[r2SCAN+D3(BJ)+SOC] LaY₂Rh₃C₆ [C2, monoclinic] (remark: doubtful: it includes the strain energy of another functional's geometry): mixing energy relative to YRhC₂ and LaRhC₂ in the Amm2 structure = 17.84 meV per atom